First-principles data

H-decorated Σ13(510)/[001] STGB in bcc-Mo, boundary loaded with 1.32 solute atoms per nm²
functional: RPBE
remark: the same calculation in r2SCAN missed its lab check
segregation energy from its most stable site in bulk Mo (negative if bound) (most stable site): -0.94 eV